With r2SCAN with HSE06 band edges, we obtain for the point defect V_Nb in Bi7Nb3O18 [P1] (site 1a: 0.43 0.96 0.41) (remark: further charges may be stable) a transition level ε(-/5-) measured from the VBM of 1.13 eV and a transition level ε(-/5-) measured down from the CBM of 2.13 eV.
Calculations on the point defect Mg_Ga in Ga2AlSb3 [I-4m2] (growth conditions most conducive to defect formation) with r2SCAN+rVV10 with HSE06 band edges yield a ΔE_f(q = 0) with the Fermi energy at the VBM of 0.91 eV and a ΔE_f(q = -1) with the Fermi energy at the VBM of 0.93 eV.
With PBE0, we obtain for V_O-N_O in rhombohedral LaAlO3 (remark: N_O–v_O(+6) may not be converged) a binding energy of the complex (energy released on pairing) for (N_O–V_O)^•••••• formed from N_O^•••• + V_O^•• of -0.50 eV.
Calculations on Si on Hf's site next to Si on Hf's site in HfSiO4 [I41/amd] with HSE06 hybrid DFT (remark: some electrons of Si_Hf–Si_Hf(-4) may be the host's own; Si_Hf–Si_Hf(-4) may not be converged) yield a binding energy of the complex (energy released on pairing) for n-type limit, E_F = E_c of 0.57 eV.
With r2SCAN+rVV10, we obtain for MgGeI4 [C2/m] an E_hull of 3 meV atom⁻¹, a crystal binding energy relative to isolated atoms of 2.71 eV per atom, a theoretical density of 4.78 g/cm³ and a ΔH_f (incl. SOC) of -0.746 eV per atom.
Calculations on InTaF6 (110) [Fm-3m] (outermost layer 2 F, subsurface InTaF2) with r2SCAN meta-GGA yield an outward shift δz of outer F atoms with respect to mid-slab of -0.22 Å.
With r2SCAN+rVV10, we obtain for Ga4GeSb2Te (001) [I-42m] (outermost layer a half-occupied layer of Ga, subsurface 2 Sb, from the bulk band edges) an E_vac − E_CBM of 3.93 eV.
Calculations on Mn2Ni3Pt3 (112) [Pmmm] (outermost layer Mn2Ni3Pt3, subsurface Mn2Ni3Pt3) with r2SCAN meta-GGA yield an electron work function of 4.78 eV.